Computed values

B3LYP-D4/C-PCM gives the first transition state in the aqueous cleavage of the Si-N bond of Si(OSi(OH)3)(OH)2-NHSiH3 (a cluster model of nitride with silica on it) by F⁻ (3 further explicit waters, etchant at 1 mol/L, associative path; at this point: Si-F forms) a Si(central)–N(leaving) bond length of 1.715 Å, an imaginary frequency (absolute value) of 155 1/cm, a Si···F distance for the bond being formed of 2.207 Å and a ∠(incoming group···central atom–leaving group) of 82 °.
r2SCAN-D4//ωB97X-D3(BJ) gives the gas-phase ion-pair formation e⁻ + Si(OtBu)2 → Si(OtBu)⁺ + OtBu⁻ + e⁻ (remark: not checked against measurements) a thermodynamic energy threshold E_thr at 0 K of 8.83 eV.
r2SCAN + Landauer transport predicts that Cu at the Σ13 (431)[-111] symmetric tilt grain boundary in bcc Mo (substituting for Mo, 0.99 solute atoms per nm²) (remark: this method missed its lab check on pure metals' clean boundaries; may not be converged) has a RA_doped − RA_clean of 0.056 fΩ m², a specific resistance (resistance × area) of 0.867 fΩ m², an electron reflection coefficient R (mean) of 50.7 % and a Landauer conductance per unit area of 0.5845 ×10¹⁵ S/m².
transition-state theory on rev-vdW-DF2//r2SCAN+rVV10 predicts that the reaction MoOF4 → MoOF3* + F* at a full inhibitor layer of bis(dimethylamino)dimethylsilane (bound by SiMe2(NMe2)2 → SiC4H12N* + C2H6N*; 1.1 per nm²) on bare TiN(100) (1.78 nm² cell, gas at 10 Pa) (remark: not checked against measurements; its electronic state is in doubt; with estimated vibrations) has an Arrhenius activation energy Ea with the adsorbed state as initial state, T = 400 °C of 1.30 eV, a log k (base 10, k in s⁻¹) for the surface reaction from the adsorbed state at 400 °C of 3.5, a log10(k_−1/s⁻¹) for the reverse step at 400 °C of 5.8 and a log₁₀ of the forward reaction rate per surface site (s⁻¹) at 400 °C, back reaction ignored of 3.4.
RPBE on rescaled r2SCAN geometries predicts that a free-standing 0.51 nm thick (110) film of Cu (Fm-3m) (4 atomic layers, 300 K, current along [1-10]) (remark: not checked against measurements) has a width-normalized ballistic conductance of 8.59 G₀/nm, a ballistic Landauer conductance per cross-sectional area G/A of 1.28 ×10¹⁵ S/m², a ballistic conductance per unit area relative to bulk of 1.15 and a conductivity normalised by its bulk value at the same constant τ of 1.13.
LAK on r2SCAN geometries predicts that an O atom (bonded to 1 Ga and 2 Zn; 3.53 Å from the defect) at interstitial H (charge -1; as H on metal; nearest metals Zn at 1.6 Å, Zn at 1.8 Å, Zn at 2.6 Å, Ga at 2.9 Å and Zn at 3.2 Å) in a-GaZnO (Ga:Zn = 1:5) (remark: such values missed their lab check; a learned potential made the glass; usually not the lowest form at this charge) has a ¹⁷O quadrupolar coupling constant C_Q of 4.58 MHz.
rev-vdW-DF2//r2SCAN+rVV10 gives the reaction F* + BuSH → SBu* + HF (BuSH = butanethiol) on amorphous HfO2 with 6.7 F per nm² (1.19 nm² cell) (remark: r2SCAN+rVV10 missed its lab check on barriers; one patch of a glass that a learned potential made; the slab has a lower form) an ETS relative to the separated reactants of 0.29 eV.
HSE06 hybrid DFT predicts that Sn_Ga in GaAl7N8 (Cm) (chemically ordered alloy) (remark: this method missed its lab check) has a max. stable charge state q of 1 e and a lowest stable charge state of -1 e.
ωB97X-D3(BJ) predicts that the insertion reaction Ga(CH3)3 + SiCl2 → Ga(SiCl2CH3)(CH3)2 in the gas phase has a product Ga-C distance for the bond that was broken of 3.72 Å, a Ga-C Mayer BO (cleaved bond, product) of 0.00, a length of the new gallium–silicon bond in the reaction product of 2.40 Å, a Mayer bond order of the new Ga-Si bond in the product of 0.84, a length of the new silicon–carbon bond in the reaction product of 1.86 Å and a Mayer bond order of the new Si-C bond in the product of 1.15.
RPBE//rev-vdW-DF2 predicts that MoO2Cl(ad) → MoO2(ad) + Cl(ad) on β-Mo2N(001) (Mo/N-terminated) (remark: this method puts whole depositions too far uphill) has a ΔE_rxn (species adsorbed separately) of -0.26 eV.
scalar-relativistic r2SCAN predicts that an isolated pair of neutral Zn and Tl atoms (lowest electronic state found, relative to the separate atoms) (remark: not checked against measurements; lacks spin-orbit coupling, which matters here) has an interatomic potential at 1.8 Å of 5.937 eV, an interatomic potential at 2 Å of 2.223 eV, an interatomic potential at 2.2 Å of 0.602 eV, an interatomic potential at 2.4 Å of -0.080 eV and an interatomic potential at 2.6 Å of -0.332 eV.
scalar-relativistic ωB97M-V predicts that an isolated pair of neutral He and Ba atoms (lowest electronic state found, spin-unrestricted) (remark: unlike r2SCAN's) has a twice the total spin projection (2S_z) at 0.9 Å of 0.00, a twice the total spin projection (2S_z) at 1 Å of 0.00 and a twice the total spin projection (2S_z) at 1.1 Å of 0.00.
scalar-relativistic r2SCAN predicts that an isolated pair of neutral He and W atoms (lowest electronic state found, relative to the separate atoms) (remark: not checked against measurements; lacks spin-orbit coupling, which matters here) has an interatomic potential at 2 Å of 0.588 eV, an interatomic potential at 2.2 Å of 0.355 eV, an interatomic potential at 2.4 Å of 0.218 eV, an interatomic potential at 2.6 Å of 0.132 eV, an interatomic potential at 2.8 Å of 0.079 eV and an interatomic potential at 3 Å of 0.045 eV.
rev-vdW-DF2//r2SCAN+rVV10 predicts that the removal of one surface atom as AlF3(g) on rearranged form of amorphous Al2O3 with F, after adsorbing 1.8 HF per nm² (1.11 nm² cell) (remark: not checked against measurements; a rebuilt layer, which a real surface needn't reach; an upper bound; one patch of a glass that a learned potential made) has a lowest removal energy found among the sites, with any ligands supplied by the surface of 2.83 eV.
r2SCAN meta-GGA predicts that B on Si's site next to a vacancy of C in 4H-SiC (P63mc) (on the hexagonal site of C and the quasi-cubic site of Si, net spin 1 μB at charge 0 and 0 μB at charge -1) (remark: such values missed their lab check) has a Franck–Condon relaxation energy in charge state 0 after a vertical transition from charge state -1 of 0.49 eV, a Huang–Rhys S of the final charge state 0 after a vertical transition at the geometry of charge state -1 of 13, an effective vibrational energy ħΩ of the charge 0 state along the 0/-1 configuration coordinate of 32 meV, a Franck–Condon relaxation energy in charge state -1 after a vertical transition from charge state 0 of 0.35 eV, a Huang–Rhys S of the final charge state -1 after a vertical transition at the geometry of charge state 0 of 8.6 and an effective vibrational energy ħΩ of the charge -1 state along the 0/-1 configuration coordinate of 33 meV.
HSE06-D3(BJ)//r2SCAN+rVV10 predicts that an inhibitor layer of butanethiol (bound by BuSH + OH* → C4H9S* + H2O) on a-Ta2O5 with an OH site density of 4.7 sites/nm² (surface cell area 1.27 nm²) (remark: r2SCAN+rVV10 missed its lab check on layers' densities and losses; one patch of a glass that a learned potential made; the slab has a lower form) has a reaction energy per added molecule from 0 to 0.8 per nm² of -0.50 eV, a reaction energy per added molecule from 0.8 to 1.6 per nm² of -0.25 eV and a reaction energy per added molecule from 1.6 to 2.4 per nm² of -0.06 eV.